PBEsol ΔSCF on r2SCAN+rVV10 geometries predicts that a C atom (bonded to 2 H, O and C) of intact adsorbed BuOH on bare Co(0001) (coverage 1.19 per nm²) (remark: its lab check passed, but had no case like this) has a core-level C 1s binding energy (from the Fermi level, calibrated to one measured line) of 286.35 eV.
PBEsol ΔSCF on r2SCAN+rVV10 geometries predicts that a C atom (in C8H20N2Si; bonded to 3 H and C; C-C 1.52 Å) of reacted SiH2(NHtBu)2 (split into C8H20N2Si (on O and Ru) and 2 × H (on Ru)) on Ru(0001)-(2×2) with 0.25 ML of O in hcp sites (surface coverage 0.57 nm⁻²) (remark: its lab check passed, but had no case like this; other products may be lower) has a core-level C 1s binding energy (from the Fermi level, calibrated to one measured line) of 284.25 eV.